Simulation summary

Formula  Space group  System  Theory  Remark  γ_surf [J/m²]
(301)-oriented Ru2RhGe3 surface  No. 19  -  r²SCAN  -  1.45
(001)-oriented SrLa2Al3O9 surface  No. 123  -  r²SCAN  -  1.31
(213)-oriented CaY2Se4 surface  No. 122  -  r2SCAN+rVV10  perhaps lowered by a distortion  0.80
(30-2)-oriented FeCo2Ge2As4 surface  No. 14  spin-paired calculation  r²SCAN  -  1.14